crystal; space group; system; theory; remark; result
Rh(111)/double-layer graphene coincidence interface containing P; -; interfacial area of 0.81 nm² per solute, 13:16 surface-cell matching, rotated 13.9°, strains of -1.6% and -1.6% applied to the graphene; r2SCAN+rVV10; "the same calculation in r2SCAN missed its lab check; an idealized interface, with no sites tried inside the graphene; the host has moments that may be an artifact"; "Rice-Wang strengthening potency per solute atom for solute remaining on graphene after fracture (negative for an embrittler) 5.06 eV; change in the work of separation per unit area with the solute on the graphene fracture surface 1.00 J/m2"
SiH2I2 adsorbed on Co/Si-terminated CoSi(100) precovered with 5.1 I per nm²; -; 1.17 nm² cell; r2SCAN+rVV10//rev-vdW-DF2; "the same calculation in rev-vdW-DF2 missed its lab check on clean surfaces; it may split as it lands; an adsorbate has partly split; an adsorbed state may be short-lived; the search may have missed a lower arrangement of the layer; the slab's lower magnetic state isn't used; it binds differently on the clean surface"; adsorption energy difference from the bare surface (positive if weaker) 2.31 eV
interstitial O at the (10-11) twin boundary in WC-type TaN; -; one solute atom per 0.90 nm²; RPBE; not checked against measurements; Rice-Wang strengthening energy per solute atom (positive = strengthening, negative = embrittling), solute in its most stable site on either fracture surface -2.87 eV
B in-diffusion at Al/Co-terminated CoAl(110); -; B at 1.5 at./nm², from its strongest binding site on the surface to its strongest within 2.15 Å below it; BEEF-vdW on rescaled rev-vdW-DF2 geometries; not checked against measurements; overall energy barrier without zero-point correction 1.55 eV
cubic niobium nitride; Fm-3m, #225; [221] tensile deformation with full transverse and shear relaxation; r2SCAN meta-GGA; in r2SCAN the structure is unstable, or nearly so, even before it's strained; "transverse strain along [1-10] at 8.8% tensile strain -5.1 %; transverse strain along [1-10] at 10% tensile strain -6.9 %"
amorphous oxide of In and Ga in the atomic ratio 1:5; -; O atom (bonded to 1 In and 2 Ga at 1.81 to 2.09 Å), non-defective cell, melt-quench realization 4; LAK on r2SCAN geometries; "such values missed their lab check; a learned potential made the glass"; ¹⁷O quadrupolar coupling constant C_Q 6.01 MHz
amorphous oxide of Ga and Zn in the atomic ratio 5:1; -; "16 O atoms (those within 4 Å of the defect) at an O vacancy with one H 2.1 Å away (charge -1; as H on metal; the missing O was bonded to 3 Ga; the metals nearest to the vacant site are Ga at 1.5 Å, Ga at 1.7 Å, Ga at 2.5 Å, Ga at 3.5 Å and Zn at 3.5 Å)"; r2SCAN meta-GGA; "not checked against measurements; a learned potential made the glass; metals trap two of the electrons; without the cell's charged background, about 0.2 eV higher per unit of positive charge"; initial-state contribution to the mean oxygen 1s binding-energy shift from the same atoms in the absence of the defect -0.27 eV
grain-boundary Hf in fcc Cu (Σ17 symmetric tilt, (410) plane, [001] axis); -; substituted for Cu where the boundary is most open, one solute atom per 0.79 nm² of grain boundary; r2SCAN meta-GGA; this method missed its lab check; solute binding energy relative to a substitutional site in bulk Cu, negative if bound -1.56 eV